Simulation summary

orthorhombic NiPd5Au6 (Immm) by DFT-r2SCAN -> Ni-projected spin moment magnitude from a calculation with spin-orbit coupling 1.07 Bohr magnetons
tetragonal Ti2Sb (I4/mmm) by DFT-r2SCAN -> Ti-projected spin moment magnitude from a calculation with spin-orbit coupling 0.34 Bohr magnetons
tetragonal Ti2MnFeIr2Al2 (P-4m2) by DFT-r2SCAN -> Mn-projected spin moment magnitude from a calculation with spin-orbit coupling 3.49 Bohr magnetons, Fe-projected spin moment magnitude from a calculation with spin-orbit coupling 1.83 Bohr magnetons, net spin magnetic moment including spin–orbit interaction 2.11 μB per formula unit
monoclinic Hf4FeCuP2 (Pm) by DFT-r2SCAN -> Fe-projected spin moment magnitude from a calculation with spin-orbit coupling 1.71 Bohr magnetons
monoclinic CsRbNpS3 (C2/c) by r2SCAN+rVV10 -> Np-projected spin moment magnitude from a calculation with spin-orbit coupling 2.70 Bohr magnetons, net spin magnetic moment including spin–orbit interaction 2.88 μB per formula unit
hexagonal LaFe6Sn6 (P6/mmm) by DFT-r2SCAN -> Fe-projected spin moment magnitude from a calculation with spin-orbit coupling 2.85 Bohr magnetons
monoclinic BaSr2Y2Cu2PtO10 (Cm) by DFT-r2SCAN -> Cu-projected spin moment magnitude from a calculation with spin-orbit coupling 0.62 Bohr magnetons
orthorhombic Cs2NbAtBr5 (Fmm2) by r2SCAN+rVV10 -> Nb-projected spin moment magnitude from a calculation with spin-orbit coupling 0.69 Bohr magnetons
monoclinic LiSr2PuO6 (P2_1/c) by r2SCAN+U -> Pu-projected spin moment magnitude from a calculation with spin-orbit coupling 1.12 Bohr magnetons
monoclinic Ac2HgPuO8 (P2/m) by DFT-r2SCAN -> Pu-projected spin moment magnitude from a calculation with spin-orbit coupling 0.37 Bohr magnetons
TlGd2Cu3S5 (Cmcm) by DFT-r2SCAN -> Gd-projected spin moment magnitude from a calculation with spin-orbit coupling 6.91 Bohr magnetons
TlMnAlF6 (P312) by r2SCAN+U -> Mn-projected spin moment magnitude from a calculation with spin-orbit coupling 4.27 Bohr magnetons, net spin magnetic moment including spin–orbit interaction 5.00 μB per formula unit
LiSr3OsO6 (R-3c) by DFT-r2SCAN -> Os-projected spin moment magnitude from a calculation with spin-orbit coupling 1.30 Bohr magnetons
rhombohedral Ni2FeSbO6 (R3) by r2SCAN+U -> Ni-projected spin moment magnitude from a calculation with spin-orbit coupling 1.68 Bohr magnetons, Fe-projected spin moment magnitude from a calculation with spin-orbit coupling 3.97 Bohr magnetons
MnNiPtZn (I-4m2) by DFT-r2SCAN -> Mn-projected spin moment magnitude from a calculation with spin-orbit coupling 3.85 Bohr magnetons
CaPu(BO3)2 (R-3) by DFT-r2SCAN -> Pu-projected spin moment magnitude from a calculation with spin-orbit coupling 3.44 Bohr magnetons, net spin magnetic moment including spin–orbit interaction 3.85 μB per formula unit
KSbO3-type La3Ir3O11 by DFT-r2SCAN -> O-projected spin moment magnitude from a calculation with spin-orbit coupling 0.02 Bohr magnetons, net spin magnetic moment including spin–orbit interaction 0.02 μB per formula unit
YbNb3O6 (P6322) by DFT-r2SCAN -> Yb-projected spin moment magnitude from a calculation with spin-orbit coupling 0.49 Bohr magnetons
monoclinic YbWN3 (C2/c) by DFT-r2SCAN -> Yb-projected spin moment magnitude from a calculation with spin-orbit coupling 0.77 Bohr magnetons
tetragonal UNF (P4/nmm) by DFT-r2SCAN -> U-projected spin moment magnitude from a calculation with spin-orbit coupling 1.53 Bohr magnetons
triclinic FeSb2O3Br2 (P-1) by r2SCAN+U+rVV10 -> Fe-projected spin moment magnitude from a calculation with spin-orbit coupling 3.41 Bohr magnetons
UTaN2 (Pnma) by DFT-r2SCAN -> U-projected spin moment magnitude from a calculation with spin-orbit coupling 1.15 Bohr magnetons
monoclinic MnVTe4 (P2/m) by r2SCAN+rVV10 -> Mn-projected spin moment magnitude from a calculation with spin-orbit coupling 3.58 Bohr magnetons, V-projected spin moment magnitude from a calculation with spin-orbit coupling 1.76 Bohr magnetons, Te-projected spin moment magnitude from a calculation with spin-orbit coupling 0.16 Bohr magnetons, net spin magnetic moment including spin–orbit interaction 4.68 μB per formula unit
orthorhombic CePaTe4 (Imm2) by r2SCAN+rVV10 -> Ce-projected spin moment magnitude from a calculation with spin-orbit coupling 1.03 Bohr magnetons, Pa-projected spin moment magnitude from a calculation with spin-orbit coupling 0.78 Bohr magnetons, net spin magnetic moment including spin–orbit interaction 1.99 μB per formula unit
Na4HgF7 (Cm) by DFT-r2SCAN -> Hg-projected spin moment magnitude from a calculation with spin-orbit coupling 0.20 Bohr magnetons, net spin magnetic moment including spin–orbit interaction 0.98 μB per formula unit
rhombohedral TaW2Se4S2 (R3m) by r2SCAN+rVV10 -> Ta-projected spin moment magnitude from a calculation with spin-orbit coupling 0.24 Bohr magnetons, net spin magnetic moment including spin–orbit interaction 0.56 μB per formula unit
monoclinic Na3Cr2SbS6 (C2/m) by DFT-r2SCAN -> Cr-projected spin moment magnitude from a calculation with spin-orbit coupling 2.82 Bohr magnetons, net spin magnetic moment including spin–orbit interaction 6.00 μB per formula unit
monoclinic K3AcNp2Se6 (C2/m) by r2SCAN+rVV10 -> Np-projected spin moment magnitude from a calculation with spin-orbit coupling 3.62 Bohr magnetons, net spin magnetic moment including spin–orbit interaction 7.75 μB per formula unit
rhombohedral CoMnTe6 (R-3) by DFT-r2SCAN -> Mn-projected spin moment magnitude from a calculation with spin-orbit coupling 4.12 Bohr magnetons
cubic Ti3BiH (Pm-3m) by DFT-r2SCAN -> Ti-projected spin moment magnitude from a calculation with spin-orbit coupling 0.36 Bohr magnetons
hexagonal TlNiF3 by r2SCAN+U -> Ni-projected spin moment magnitude from a calculation with spin-orbit coupling 1.74 Bohr magnetons, net spin magnetic moment including spin–orbit interaction 0.67 μB per formula unit
monoclinic PbMnIn2Br6 (P2_1/c) by r2SCAN+U+rVV10 -> Mn-projected spin moment magnitude from a calculation with spin-orbit coupling 4.55 Bohr magnetons